Q: What does r2SCAN give for Al1 Ba2 Pt6 Si1 (R-3m, #166)?
A: The calculated band gap is 0.0 eV.

Task: estimate the r2SCAN+rVV10 result for LaAs (Pm-3m).
Answer: calculated band gap 0.0 eV

Task: estimate the r2SCAN result for Ru4 Sc5 Zn1 (P4/mmm, #123).
Answer: calculated band gap 0.0 eV

Task: estimate the r2SCAN+U+rVV10 result for Cr3 H9 O15 S2 (P1, #1).
Answer: calculated band gap 3.2 eV

Task: estimate the HSE06 result for AgIrO4 (P-1).
Answer: calculated band gap 0.5 eV

Task: estimate the HSE06 result for CaYAuTe3 (Cmcm).
Answer: calculated band gap 1.2 eV

Task: estimate the HSE06 result for Br6 Li1 Sn2 Tl1 (R3, #146).
Answer: calculated band gap 2.4 eV

Q: What does HSE06 give for Y2ScN3 (P-3m1)?
A: The calculated band gap is 1.0 eV.

Task: estimate the HSE06 result for Cl1 In1 O4 Sb2 (P4/mmm, #123).
Answer: calculated band gap 2.0 eV

Task: estimate the r2SCAN result for Cs1 F4 Zn1 (C2/c, #15).
Answer: calculated band gap 0.7 eV

Task: estimate the GW (G0W0 from r2SCAN) result for Ge1 In1 Se3 (P-31m, #162).
Answer: calculated band gap 1.6 eV

Q: What does HSE06 give for LuWO4Cl (C2/m)?
A: The calculated band gap is 4.5 eV.

Q: What does HSE06 give for F6 K1 Pb2 Rb1 (Amm2, #38)?
A: The calculated band gap is 4.6 eV.

Q: What does HSE06 give for Li2 O6 Pb1 Te1 (Pnn2, #34)?
A: The calculated band gap is 3.1 eV.

Q: What does r2SCAN+rVV10 give for In2 Na2 Se1 Te3 (C2, #5)?
A: The calculated band gap is 1.8 eV.

Q: What does HSE06 give for C8H20N14Ni (P-1, #2)?
A: The calculated band gap is 2.3 eV.